Within TPSS, Vac_Sn⁰ (site 1 of 2) in orthorhombic ordered Sn₀.₅Ge₀.₂₅Si₀.₂₅O₂ (Cmm2) (supercell of 24 atoms) is found to have a calculated max. energy gap near EF of 1.501 eV and a calculated E_gap (HOMO-LUMO) of 0.000 eV.

O_N (site 8 of 8) in monoclinic ordered Ge₀.₅Si₂.₅N₄ (Pm) (1/16 substitution) was studied in DFT-PBE, where its calculated max. energy gap near EF equals 3.241 eV and its calculated E_gap (HOMO-LUMO) equals 0.000 eV.